Simulation summary

K(110) on YOF(0001) (rhombohedral oxyfluoride structure)
functional: r2SCAN+rVV10
spacing: 2.63 Å

SrVO3/AlN (0001) interface
functional: r2SCAN meta-GGA
interface energy: -2.86 J/m²